When hexagonal SrIn2P2 (0001) with a fcc aluminum (111) overlayer is calculated with r2SCAN+rVV10, the shortest interfacial contact distance is 2.72 Å and the interfacial dipole energy is -0.426 eV.
When cubic calcium selenide (100) with a Heusler Co2MnSn (100) overlayer is calculated with r2SCAN+rVV10, the shortest interfacial contact distance is 2.63 Å and the interfacial dipole energy is 1.42 eV.
When orthorhombic antimony trisulfide (100) with a body-centered tetragonal indium (001) overlayer is calculated with r2SCAN+rVV10, the shortest interfacial contact distance is 2.74 Å and the interfacial dipole energy is -0.0727 eV.
When Fm-3m Mg2Ge(110) on Pn-3m SiC2N4(110), fit 2 is calculated with r2SCAN+rVV10, the shortest interfacial contact distance is 2.11 Å and the interfacial dipole energy is 0.0535 eV.
We ran r2SCAN+rVV10 on Pm-3m Ti3AlN(100) on P63/mmc BN(0001), fit 2 and found that its shortest interfacial contact distance is 2.37 Å and its interfacial dipole energy is 0.606 eV.
We ran r2SCAN+rVV10 on Fm-3m Pd(110) on F-43m CdTe(110) and found that its shortest interfacial contact distance is 2.60 Å and its interfacial dipole energy is 0.635 eV.
We ran r2SCAN+rVV10 on hexagonal aluminum nitride (10-10) with a tetragonal Ti5Se4 (100) overlayer, lattice match 2 and found that its shortest interfacial contact distance is 2.10 Å and its interfacial dipole energy is -0.506 eV.
When hexagonal beryllium oxide (10-10) with a rutile iridium oxide (101) overlayer is calculated with r2SCAN+rVV10, the shortest interfacial contact distance is 1.59 Å and the interfacial dipole energy is -0.0348 eV.